First-principles data

Calculations on tetragonal CdPbRb2Te4 [I-42m] with BLYP+D3 yield a C44 of 8.33 GPa, a VRH Poisson's ratio of 0.277, a v_L (polycrystal) of 2.544 km/s, a polycrystalline transverse sound velocity of 1.414 km/s and a Debye temperature derived from elastic moduli of 138.7 K.

With rVV10, we obtain for triclinic C7H3ClN2O2 [P-1] (remark: doubtful) a conduction-band effective mass of 7.44 m_0.

Calculations on tetragonal Co4Mn3 [I4/mmm] with PET-OMat-S (machine-learned potential) yield a volume per atom of 11.6 Å^3/atom.

Calculations on tetragonal CuGa2Te4 [P-42m] with r2SCAN meta-GGA yield a volume per atom of 29.5 Å^3/atom.

Calculations on HfGeO4 [I41/amd] with HSE06 hybrid DFT yield a computed lowest direct bandgap of 6.293 eV.

With PET-OMat-S (machine-learned potential), we obtain for hexagonal Cr4MoN3 [P6_3/mmc] (remark: not the ground state) a volume per atom of 10.0 Å^3/atom.

Calculations on YMnNiP2 [I-4m2] with N12-SX yield a computed band-gap energy of 0.00 eV.

Calculations on trigonal Ga3In5Se8 [P3m1] with HSE06@PBE yield a computed lowest direct bandgap of 1.102 eV.

Calculations on orthorhombic Al2As3In2Sb [Cmmm] with r2SCAN meta-GGA yield a computed band-gap energy of 0.00 eV.

With DFT (PBEsol), we obtain for Co6CuAg [Pmm2] (at 10 GPa) a volume per atom of 10.9 Å^3/atom.

Calculations on triclinic Hg4S4SeZn [P1] with Stillinger-Weber (force field) (remark: without LO-TO splitting) yield an ω_max(Γ) of 410 1/cm.

Calculations on cubic CrMn2Pd [Fm-3m] with r2SCAN meta-GGA (remark: doubtful: the cell is unstable against strain in DFT) yield a v_L (polycrystal) of 4.792 km/s, a polycrystalline transverse sound velocity of 2.352 km/s and a Debye temperature derived from elastic moduli of 315.0 K.

With DFT-LDA, we obtain for trigonal NbSSe3V [P3m1] (remark: doubtful: it includes the strain energy of another functional's geometry) an E_f of -0.87 eV per atom.

Calculations on BaMgZn5P2 [P4/mmm] with optPBE-vdW (remark: doubtful) yield an average DOS within approximately ±0.2 eV of the Fermi level of 0.324 states/eV per atom.

Calculations on orthorhombic CdMgSe3Zn [Imm2] with r2SCAN meta-GGA (remark: without LO-TO splitting) yield an ω_max(Γ) of 311 1/cm.

With rev-vdW-DF2, we obtain for tetragonal F4INO [I4cm] (external pressure of 1 GPa) a volume per atom of 15.5 Å^3/atom.